Simulation summary

We ran BEEF-vdW on Cd6TeSe5 (P1) (remark: doubtful: it includes the strain energy of another functional's geometry) and found that its formation energy is -0.5 eV per atom.